DFT results

AuHfIr2Mg2 (space group P4/mmm, #123) by GGA-PBEsol => shear modulus 56 GPa, Young's modulus 148 GPa
Cu3H2 (space group R-3c), (01-18) surface by r²SCAN => surface energy 0.02 J/m2
Pd2SnSr (space group R-3m, #166) by anisotropic Eliashberg theory in r²SCAN => superconducting temperature by anisotropic Eliashberg theory in r2SCAN 0.1 K
GaHSe (space group P42/mmc, #131) by r²SCAN => density 5.21 g/cm³, energy above competing phases 269 meV/atom, cohesive energy 2.76 eV/atom
AgGaTeS (space group Pna21) by r²SCAN => bulk modulus 55 GPa
Cs4S3Te3 (space group P1, #1) by an optimally tuned hybrid with spin-orbit coupling => calculated band gap 2.30 eV
B48Nd7Th (space group I4/mmm, #139) by r²SCAN => least plasma energy over polarisations 5.17 eV, ratio of the second-greatest to the greatest of the three principal plasma energies 1, share of sunlight that a flat surface absorbs 41 %, transmittance of daylight through a film 200 nm thick 6 %, plasmonic quality −ε1/ε2 at 555 nm 0.00, reflectance at 555 nm 11 %
SrMo2O7 (space group C2/c) by DD-r²SCANH with spin-orbit coupling => calculated band gap 8.58 eV
thallium(I) hexafluorosilicate (Tl2SiF6) (space group P63mc, #186) by HSE => calculated band gap 6.01 eV
H2S2Sc3 (space group R-3m, #166), spin-orbit: if heavy by anisotropic Eliashberg theory in r²SCAN => superconducting temperature by anisotropic Eliashberg theory in r2SCAN, with any correction for spin-orbit coupling 0.9 K
chalcopyrite GaInP2, temperature: 300, bands: hse06, carriers: holes, doping: 19 by phonons at Γ and the response to a field (r²SCAN+rVV10) => static permittivity, as AMSET was given it 12.1, polar phonon's effective energy 44 meV
CsCdAlSb2 (space group Pnma) by HSE06+D3 => calculated band gap 0.41 eV
BiCs3Te3 (111) (space group Pnma, #62) by r²SCAN+rVV10 => surface energy 0.19 J/m2
Cu3S6Sc2Y (space group P31m, #157) by an optimally tuned hybrid (PBE-based, with a spin-orbit correction) => calculated excess of the least direct gap over the band gap, by the optimally tuned hybrid 0.69 eV
CuAu2TaTe4 (space group P42/n) by r²SCAN => volume 30.1 Å³/atom
BeCuF4 (space group C2/c, #15) by r²SCAN+U => net magnetic moment 0.00 μB/atom